[r2SCAN+rVV10] cubic ZrPdNiSn in F-43m, Zr-site Hf, substituted fraction x = 1/8: DOS within ~0.4 eV of E_F = 0.469 states/eV per atom
[optPBE-vdW] KIrS2, (11-20)-oriented film, ~11 Å thick, indexed on the ordered crystal's axes: conduction band minimum below the vacuum level = 3.14 eV
[DFT (PBEsol)] monoclinic SbAs2Se6 in C2/c: minimum interatomic distance = 2.393 Å
[PBEsol+SOC] InGaAl3P5 in P1, neutral Al vacancy (site 2 of 3), 40-atom cell (remark: doubtful: the moment doesn't fit the electron count, so bands are partly filled on this k-mesh): total spin magnetic moment of the cell = 1.529 μ_B, maximum local spin moment = 0.183 μ_B, largest magnitude of the atomic orbital moment μ_L = 0.001 μ_B
[optB88-vdW] Ta3Al in Cmcm, (001) surface, 9.3 Å film: DOS within ~0.2 eV of E_F = 0.822 states/eV per atom
[DFT-LDA] orthorhombic Rh2InP (1 0 0) surface in Pmmn, t_film = 5.3 Å: E_vac − E_F = 4.80 eV
[DFT (PBEsol)] K2NiF4-type Ba2ZrO4, O-site P (next to 2 Zr), substituted fraction x = 1/20: total spin magnetic moment of the cell = 1 μ_B, maximum local spin moment = 0.407 μ_B
[HSE06 hybrid DFT] Sn3Si13 in Pm, Pb substituting for Sn (site 2 of 3), 1 in 6: calculated largest spacing between adjacent energy levels near the Fermi level = 0.381 eV, calculated electronic gap between occupied and empty levels = 0.381 eV
[PET-OMat-S (machine-learned potential)] tetragonal WPd6Zn in P4/mmm, neutral Zn vacancy defect, 32-atom cell, chemical potentials of the pure elements: E_form = 2.21 eV
[rVV10] triclinic Bi4Sb2S2Te7 in P1, Bi-site Cd (site 3 of 4), substituted fraction x = 1/8: cell parameter a = 4.324 Å, unit cell dimension b = 11.34 Å, lattice constant c = 11.58 Å, average nearest-neighbor distance at the 6-coordinate dopant site = 2.998 Å, volume change per atom = -0.723 %
[r2SCAN meta-GGA] monoclinic Ni3Cu in C2/m: DOS within ~0.4 eV of E_F = 0.970 states/eV per atom, spin polarization near E_F = -68.09 %, maximum local spin moment = 0.704 μ_B
[r2SCAN meta-GGA] ScHf2NiCu2Al3 in Amm2, (010) surface, 11.1 Å film: calculated bandgap energy = 0.00 eV
[DFT (PBEsol)] monoclinic BaH2O7Br2 in C2/c, Br-site S, substituted fraction x = 1/4: total spin magnetic moment of the cell = 1 μ_B, maximum local spin moment = 0.151 μ_B
[r2SCAN meta-GGA] LaIr2GaGe in P4/nmm, (100) surface, 12.6 Å film: avg. NN distance r_NN = 2.607 Å, slab thickness between the outermost nuclei = 10.97 Å, minimum interatomic distance = 2.417 Å
[HSE12] cubic LaFeF6 (0 0 1) surface in Fm-3m, t_film = 8.5 Å: E_vac − E_VBM = 10.35 eV
[DFT (PBEsol)] tetragonal CaAg2GaS4 (1 0 0) surface in I-42m, t_film = 16.9 Å: E_vac − E_F = 6.17 eV
[DFT (PBEsol)] KCO2H in Cmcm, (010) surface, 10.2 Å film: calculated bandgap energy = 3.77 eV
[vdW-DF3-opt1] monoclinic Sr4SSe3 (0 1 0) surface in P2/c, t_film = 8.7 Å: conduction band minimum below the vacuum level = 2.57 eV
[r2SCAN meta-GGA] orthorhombic BaPtAl2 (0 0 1) surface in Cmcm, t_film = 11.0 Å: surface energy = 1.00 J m⁻²
[r2SCAN-L] Pt2Al3 in P-3m1: DOS within ~0.4 eV of E_F = 0.189 states/eV per atom
[DFT (PBEsol)] orthorhombic TaNb2Mo3 (0 1 0) surface in Amm2, t_film = 4.8 Å: calculated bandgap energy = 0.00 eV
[r2SCAN meta-GGA] orthorhombic Ba4BiTeO in Cmcm, neutral Te vacancy defect, 28-atom simulation cell: average outward relaxation of the first-neighbor shell around the defect = 0.017 Å, largest host-atom relaxation distance = 0.146 Å
[HSE06 hybrid DFT] trigonal Ti2HfCN2 in P-3m1, N-site S (site 3 of 3), substituted fraction x = 1/16: substitution energy E_sub = 3.24 eV
[HSE06 hybrid DFT] monoclinic RhSbO4 (0 1 0) surface in P21/c, t_film = 6.9 Å: avg. NN distance r_NN = 1.951 Å, slab thickness between the outermost nuclei = 6.539 Å, minimum interatomic distance = 1.904 Å
[HSE06 hybrid DFT] CaPdAuGa2 in P4/nmm, (100) surface, 6.3 Å film (remark: doubtful: it includes the strain energy of another functional's geometry): surface energy = 0.97 J m⁻²
[HSE06 hybrid DFT] orthorhombic NbVW in Imma, neutral W vacancy defect, 36-atom cell, chemical potentials of the pure elements (remark: doubtful: it includes the strain energy of another functional's geometry): E_form = 4.21 eV
[SOGGA] orthorhombic Sr4TiCoO8 in Cmmm: maximum local spin moment = 0.701 μ_B
[DFT (PBEsol)] orthorhombic Ni2Co5CuAl8 in Amm2: formation enthalpy = -0.58 eV atom⁻¹
[DFT-LDA] TiNi3Zn2 in P-3m1, Ag substituting for Zn (site 1 of 3), 1 in 12: DOS within ~0.4 eV of E_F = 0.697 states/eV per atom
[DFT (PBEsol)] ScInO in R-3m: mean atomic volume = 17.3 Å^3/atom
[PET-OMat-S (machine-learned potential)] Hf2TiC2 in C2/m: mean atomic volume = 14.1 Å^3/atom
[DFT-LDA] rock-salt GaTe (1 1 0) surface in Fm-3m, t_film = 10.2 Å: DOS within ~0.2 eV of E_F = 0.455 states/eV per atom